{"compound": "La8P3NS3", "space_group": "R-3m", "method": "r²SCAN", "average DOS within approximately ±0.4 eV of the Fermi level [states/eV per atom]": 0.597}
{"compound": "MoNi9Ga2", "space_group": "P4/mmm", "system": "neutral Mo vacancy, 48-atom cell", "method": "GGA-PBEsol", "average DOS within approximately ±0.4 eV of the Fermi level [states/eV per atom]": 0.961, "spin polarization near the Fermi level [%]": -8.68, "total spin moment per cell [Bohr magnetons]": 2.472, "maximum atom-resolved spin moment [Bohr magnetons]": 0.115}
{"compound": "La2Pd4AuSb3", "space_group": "P-4m2", "method": "r²SCAN", "average DOS within approximately ±0.4 eV of the Fermi level [states/eV per atom]": 0.420}
{"compound": "TaW3S6Se2", "space_group": "Pmm2", "method": "OFR2", "average DOS within approximately ±0.4 eV of the Fermi level [states/eV per atom]": 0.224}
{"compound": "EuIr2", "space_group": "Fd-3m", "method": "WC", "average DOS within approximately ±0.4 eV of the Fermi level [states/eV per atom]": 2.354, "spin polarization near the Fermi level [%]": 71.47, "maximum atom-resolved spin moment [Bohr magnetons]": 6.517}
{"compound": "Hf4SnC2As", "space_group": "P-6m2", "system": "neutral Sn interstitial, 32-atom cell", "method": "r²SCAN", "remark": "doubtful: the average over energy may be far from the value at the Fermi level itself, and can even change the other way", "average DOS within approximately ±0.4 eV of the Fermi level [states/eV per atom]": 0.329}
{"compound": "Rh2Cu3Ni3Pd4", "space_group": "I4/mmm", "method": "r²SCAN", "average DOS within approximately ±0.4 eV of the Fermi level [states/eV per atom]": 0.824, "spin polarization near the Fermi level [%]": -35.01, "maximum atom-resolved spin moment [Bohr magnetons]": 0.919}
{"compound": "SnSi3C2Ge2", "space_group": "Pm", "system": "neutral Sn-on-Si antisite (site 5 of 6), 32-atom cell", "method": "HSEsol", "average DOS within approximately ±0.4 eV of the Fermi level [states/eV per atom]": 0.049}
{"compound": "NiAl", "space_group": "P-3m1", "system": "neutral oxygen in an interstitial position, 54-atom simulation cell", "method": "r²SCAN", "average DOS within approximately ±0.4 eV of the Fermi level [states/eV per atom]": 0.700, "spin polarization near the Fermi level [%]": -38.85, "total spin moment per cell [Bohr magnetons]": 11.98, "maximum atom-resolved spin moment [Bohr magnetons]": 0.871}
{"compound": "NiAuSnSb", "space_group": "P3m1", "system": "gallium at the tin position, substitution level 1/9", "method": "HISS", "average DOS within approximately ±0.4 eV of the Fermi level [states/eV per atom]": 0.272}
{"compound": "Ba6Au3Cu9ZnAs11", "space_group": "C222", "method": "GGA-PBEsol", "average DOS within approximately ±0.4 eV of the Fermi level [states/eV per atom]": 0.340}
{"compound": "Ca2CoMoO6", "space_group": "I4/m", "method": "GGA-PBEsol", "average DOS within approximately ±0.4 eV of the Fermi level [states/eV per atom]": 0.377, "maximum atom-resolved spin moment [Bohr magnetons]": 2.549}
{"compound": "Hg2CuTi-type Mn2CoGe", "system": "magnesium at the manganese position (next to 4 Ge and 4 Mn), doped with 6.25% magnesium", "method": "r²SCAN", "average DOS within approximately ±0.4 eV of the Fermi level [states/eV per atom]": 0.507, "spin polarization near the Fermi level [%]": -26.66, "total spin moment per cell [Bohr magnetons]": 66.48, "maximum atom-resolved spin moment [Bohr magnetons]": 3.804}
{"compound": "Ca5Bi3", "space_group": "P6_3/mcm", "system": "neutral bismuth vacancy, 32-atom simulation cell", "method": "r²SCAN", "average DOS within approximately ±0.4 eV of the Fermi level [states/eV per atom]": 0.320}
{"compound": "TaWSe2Te2", "space_group": "P3m1", "system": "neutral tantalum vacancy (next to 6 Se), 36-atom simulation cell", "method": "HSE", "remark": "doubtful: the cells may differ in a second way, such as a distortion that only some of them made, so their differences needn't come from the stated change", "average DOS within approximately ±0.4 eV of the Fermi level [states/eV per atom]": 0.305}
{"compound": "Sr4Pt3Ga", "space_group": "Pmm2", "system": "neutral strontium vacancy (next to 2 Ga and 5 Pt), 32-atom simulation cell", "method": "r²SCAN+SOC", "average DOS within approximately ±0.4 eV of the Fermi level [states/eV per atom]": 0.429}
{"compound": "TaSe2", "space_group": "P-6m2", "system": "Sr substituting for Ta (site 3 of 3), 1 in 16", "method": "optPBE-vdW", "average DOS within approximately ±0.4 eV of the Fermi level [states/eV per atom]": 0.634}
{"compound": "SrLaNiO4", "space_group": "Cmcm", "system": "zirconium at the lanthanum position, substitution level 1/4", "method": "r²SCAN+rVV10", "average DOS within approximately ±0.4 eV of the Fermi level [states/eV per atom]": 0.080, "spin polarization near the Fermi level [%]": 86.18, "total spin moment per cell [Bohr magnetons]": 5, "maximum atom-resolved spin moment [Bohr magnetons]": 1.395}
{"compound": "Ba2IrGaN", "space_group": "P4/mmm", "method": "vdW-DF3-opt1", "average DOS within approximately ±0.4 eV of the Fermi level [states/eV per atom]": 0.602}
{"compound": "Ag2Sb2SeS5", "space_group": "Cm", "method": "r²SCAN+D3(BJ)", "average DOS within approximately ±0.4 eV of the Fermi level [states/eV per atom]": 0.396}
{"compound": "Hf2ZrFe6Al3", "space_group": "Immm", "method": "optB88-vdW", "average DOS within approximately ±0.4 eV of the Fermi level [states/eV per atom]": 1.062, "spin polarization near the Fermi level [%]": -40.73, "maximum atom-resolved spin moment [Bohr magnetons]": 0.459}
{"compound": "Mg2Ni3B", "space_group": "R-3m", "method": "r²SCAN+rVV10", "average DOS within approximately ±0.4 eV of the Fermi level [states/eV per atom]": 0.442}
{"compound": "CaYAgCu", "space_group": "F-43m", "method": "r²SCAN", "average DOS within approximately ±0.4 eV of the Fermi level [states/eV per atom]": 0.672}
{"compound": "Hf2ZrPbS4Te4", "system": "2D form", "method": "WC", "average DOS within approximately ±0.4 eV of the Fermi level [states/eV per atom]": 0.413}
{"compound": "Ca3Mg7Zn4", "space_group": "C2/m", "method": "HSE", "average DOS within approximately ±0.4 eV of the Fermi level [states/eV per atom]": 0.463}
{"compound": "Pt3GaO8", "space_group": "R-3m", "system": "neutral gallium antisite on the platinum site, 24-atom simulation cell", "method": "rVV10", "average DOS within approximately ±0.4 eV of the Fermi level [states/eV per atom]": 0.698}
{"compound": "CaMg5La2", "space_group": "C2/m", "system": "neutral lanthanum antisite on the calcium site, 32-atom simulation cell", "method": "r²SCAN+rVV10", "average DOS within approximately ±0.4 eV of the Fermi level [states/eV per atom]": 0.787}
{"compound": "MnCo2Al", "space_group": "Fm-3m", "system": "Fe substituting for Co, 1 in 16", "method": "r²SCAN", "average DOS within approximately ±0.4 eV of the Fermi level [states/eV per atom]": 0.625, "spin polarization near the Fermi level [%]": 14.95, "total spin moment per cell [Bohr magnetons]": 36.64, "maximum atom-resolved spin moment [Bohr magnetons]": 2.916}
{"compound": "AlB2-type MgB2", "space_group": "P6/mmm", "system": "Ti substituting for Mg, 1 in 8", "method": "r²SCAN-L", "average DOS within approximately ±0.4 eV of the Fermi level [states/eV per atom]": 0.242}
{"compound": "Cu2GeTe3", "space_group": "Cm", "system": "Sn substituting for Ge, 1 in 5", "method": "HSE", "average DOS within approximately ±0.4 eV of the Fermi level [states/eV per atom]": 0.089}
{"compound": "Y4Co4Ga", "space_group": "C2/m", "system": "neutral cobalt vacancy (10-fold site), 27-atom simulation cell", "method": "r²SCAN", "average DOS within approximately ±0.4 eV of the Fermi level [states/eV per atom]": 0.936}
{"compound": "Y2Ni3Cu", "space_group": "P63/mmc", "system": "neutral Ni vacancy, 36-atom cell", "method": "r²SCAN+rVV10", "average DOS within approximately ±0.4 eV of the Fermi level [states/eV per atom]": 0.600}